First-principles data

Calculations on a free-standing (111) film of 5 cation layers cut from polar orthorhombic (Pca21) HfO2 (polar axis c, with 3 HCl taken up on each face per 45 Å² cell) with one-shot HSE06 on r2SCAN+rVV10 orbitals and geometries (remark: not checked against measurements; sensitive to the arrangement of H; the k-mesh can miss a band edge) yield an electron affinity (polarization's positive face) of 2.53 eV.
With one-shot HSE06 on r2SCAN+rVV10 orbitals and geometries, we obtain for a (010) slab in vacuum with 10 cation layers cleaved from bulk θ-Al2O3 (space group C2/m) (indexed with a = 11.8 Å, b = 2.9 Å, c = 5.6 Å, no adsorbates) (remark: not checked against measurements; the k-mesh can miss a band edge) an electron affinity (mean of both faces) of 3.38 eV.